DFT results

compound	symmetry	theory	ΔE$_{f}$ [eV/atom]
Sc$_{6}$InBi$_{2}$S$_{3}$	C2/m	r2SCAN+rVV10	-1.41
Ni$_{4}$SeO$_{3}$	I-42m	HSE06	-0.79
PbFCl-type lanthanum fluoride selenide	-	SevenNet-l3i5 (machine-learned potential)	-3.02
YZrN$_{2}$	P4/mmm	vdW-DF-cx	-2.17